Computed values

- (100) tetragonal K2RuCl4Br2 surface (I4/mmm, #139), 10.4 Å thick: vdW-DF-C09 work function 5.8 eV
- Ti4Mo3, (10-11) surface slab, ≈11-Å-thick layer, film plane {433} in the underlying cubic frame, outermost Ti exchanged for Nb: r2SCAN work function 3.4 eV
- (100) tetragonal YbCr2Si2 surface (I4/mmm, #139), 7.4 Å thick: LDA (remark: doubtful) work function 4.5 eV
- (10-10) hexagonal Sc6Sn2Si surface (P-62m, #189), 6.6 Å thick: r2SCAN work function 3.7 eV
- MnPd4Cu4, (110) surface slab, ca. 11 Å thick, in the ordered crystal's own setting, outermost Cu sites occupied by Zn: r2SCAN work function 4.6 eV
- Pd5Au (Cmmm), (010) surface, 11.7 Å film: PBEsol work function 5.2 eV
- Hf2Ru6C (Fm-3m), (111) surface, 18.3 Å film: PBEsol work function 4.8 eV
- InPd4Sb3, (010) film, about 11 Å thick (on the ordered crystal's own axes), with As for the outermost Sb: mBEEF work function 5.1 eV
- (110) cubic Li2PtAl surface (F-43m, #216), 12.7 Å thick: HSE12s work function 3.9 eV
- (111) cubic Ag3ZnIn8 surface (Pm-3m, #221), 11.3 Å thick: r2SCAN+D4 work function 4.1 eV
- (101) tetragonal Fe5Pt3Pd2 surface (P4/mmm, #123), 10.6 Å thick: PBEsol work function 4.7 eV
- (001) orthorhombic TaW5Mo6 surface (Immm, #71), 13.4 Å thick: r2SCAN+SOC work function 4.7 eV
- NiCu (C2/m), (001) surface, 4.2 Å film: r2SCAN work function 4.5 eV
- (001) monoclinic PdGeBi surface (C2/m, #12), 15.0 Å thick: optPBE-vdW (remark: doubtful) work function 4.3 eV
- SnGeTe3 (P-31m), sheet, 1 layer: rVV10 work function 5.1 eV
- (001) triclinic Ta2Mo9 surface (P-1, #2), 13.6 Å thick: HISS+SOC work function 3.8 eV
- (100) tetragonal LaRh2P2 surface (P4/nmm, #129), 12.5 Å thick: r2SCAN work function 3.9 eV
- (0001) hexagonal niobium disilicide surface, 13.1 Å thick: r2SCAN work function 4.0 eV; vs measured: NbSi2 (P6222): work function 4.2 eV
- (10-10) hexagonal Hf6ZrTi2 surface (P6/mmm, #191), 8.4 Å thick: HSEsol work function 3.3 eV
- (100) tetragonal MgLaGa2Al surface (I-4m2, #119), 8.6 Å thick: LDA work function 4.0 eV
- (100) tetragonal HfVGe surface (P4/nmm, #129), 7.3 Å thick: vdW-DF3-opt1 work function 4.3 eV
- (100) tetragonal HfAgGe2 surface (P4/nmm, #129), 7.7 Å thick: rev-vdW-DF2 work function 4.7 eV
- (010) monoclinic SrPt2SnAs surface (P21/m, #11), 8.9 Å thick: PBEsol work function 4.0 eV
- (0001) trigonal Co2Si3 surface (P-3m1, #164), 18.5 Å thick: HLE17 work function 5.8 eV